DFT results

1. Al5P3AsSb (R3m), (11-20) surface, 6.0 Å film: MACE-MPA-0 (machine-learned potential) E_surf 0.64 J/m²